DFT results

formula, space group, case, functional, result
LaGa2, P6/mmm, -2% uniaxial strain along [1-100], hybrid DFT (HSE06), density of states within about 0.2 eV of the Fermi energy 0.401 states/eV per atom; average Fermi velocity 6.249 10⁵ m/s; strain energy 4.825 meV per atom; σ_uniaxial (tensile > 0) -3.293 GPa
InGeP, P63mc, -1.5% biaxial strain in the (11-20) plane, hybrid DFT (HSE06), computed band gap 0.00 eV